At the PBE level, Cs₂Al₂SO₃ [R3̄m, no. 166] shows a heat of formation of -2.2 eV atom⁻¹. According to LDA, HfZrTiSe₆ [R3, no. 146] (remark: doubtful: it includes the strain energy of another functional's geometry) has a heat of formation of -1.3 eV atom⁻¹. At the PW91 level, MnRh₃B₂C₂ [P6̄m2, no. 187] (remark: doubtful: it includes the strain energy of another functional's geometry) shows a heat of formation of 0.1 eV atom⁻¹. According to PBEsol, AuAlS₃ [Cc, no. 9] has a heat of formation of -0.4 eV atom⁻¹. At the LDA level, ZrTi3Se8 [P-4m2] shows a heat of formation of -1.0 eV atom⁻¹. According to PBEsol, Mg₂GeSiN₄ [P2₁, no. 4] has a heat of formation of -1.0 eV atom⁻¹. According to PBE, MgZnTi₂O₆ [Cm, no. 8] has a heat of formation of -2.7 eV atom⁻¹. According to LDA, HfZrTiS₆ [P3m1, no. 156] (remark: doubtful: it includes the strain energy of another functional's geometry) has a heat of formation of -1.6 eV atom⁻¹. At the PBE level, Mg₂Zn₃S₄Se [R3m, no. 160] (remark: doubtful: it includes the strain energy of another functional's geometry) shows a heat of formation of -1.0 eV atom⁻¹. According to PBE+U, CaAgVO4 [Cmcm] has a heat of formation of -2.4 eV atom⁻¹. At the PBE+D3 level, Al₂AsPO₈ [P222, no. 16] (remark: doubtful: it includes the strain energy of another functional's geometry) shows a heat of formation of -1.9 eV atom⁻¹. According to PBE+U, CaNi₄O₆ [Cmcm, no. 63] has a heat of formation of -1.5 eV atom⁻¹. According to PBEsol, CoW₂Ge₃Si₃ [I4mm, no. 107] has a heat of formation of -0.1 eV atom⁻¹. According to LAK, Ca2AgSn [Amm2] (remark: doubtful: it includes the strain energy of another functional's geometry) has a heat of formation of -0.4 eV atom⁻¹. At the LAK level, HfZrN2 [P-3m1] (remark: doubtful: it includes the strain energy of another functional's geometry) shows a heat of formation of -1.8 eV atom⁻¹. According to MACE-MPA-0 (machine-learned potential), RbScCuN₂ [P4̄m2, no. 115] has a heat of formation of -0.4 eV atom⁻¹. According to rev-vdW-DF2, Pb2BiTaO6 [Pmm2] has a heat of formation of -1.9 eV atom⁻¹. At the PBEsol level, HfTa₂O₆ [P3̄m1, no. 164] shows a heat of formation of -2.8 eV atom⁻¹. According to PET-OMat-S (machine-learned potential), CoTiNiAl [Pmmm, no. 47] has a heat of formation of -0.5 eV atom⁻¹. At the PBE+D3 level, ZnAl₂SnO₆ [P3̄m1, no. 164] (remark: doubtful: it includes the strain energy of another functional's geometry) shows a heat of formation of -2.1 eV atom⁻¹. According to PW91, CuTlO2 [P63/mmc] has a heat of formation of -0.6 eV atom⁻¹. At the r²SCAN+D3(BJ)-ATM level, Hf2ZrSnO8 [R3m] (remark: doubtful: it includes the strain energy of another functional's geometry) shows a heat of formation of -3.2 eV atom⁻¹. At the MACE-MPA-0+D3(BJ) (machine-learned potential) level, BaSr₂Ti₃O₉ [P3̄m1, no. 164] shows a heat of formation of -3.4 eV atom⁻¹. At the PBEsol level, Ti₃Nb₃SnSb [R3, no. 146] shows a heat of formation of -0.3 eV atom⁻¹. At the PBE level, WAlN₂ [P6₃/mmc, no. 194] shows a heat of formation of -0.5 eV atom⁻¹. At the PBEsol level, TaRuC₂ [P6̄, no. 174] shows a heat of formation of 0.4 eV atom⁻¹. At the SevenNet-l3i5 (machine-learned potential) level, YPb2NbO6 [P4/mmm] shows a heat of formation of -2.1 eV atom⁻¹. At the PBE level, Co₄InPb₄ [Fmmm, no. 69] shows a heat of formation of 0.3 eV atom⁻¹. According to PBEsol, SnSiC₂ [P3m1, no. 156] (P3m1 order with 12% unlike pairs) has a heat of formation of 0.4 eV atom⁻¹. At the PBE level, In₃Al₅N₈ [Cm, no. 8] (remark: doubtful: it includes the strain energy of another functional's geometry) shows a heat of formation of -0.9 eV atom⁻¹. At the PBE+D3(BJ) level, ScB₇N₈ [Amm2, no. 38] shows a heat of formation of -1.0 eV atom⁻¹. At the PET-OMAD-S (machine-learned potential) level, Au₃Ag₃Sn₂ [Pmm2, no. 25] shows a heat of formation of 0.0 eV atom⁻¹.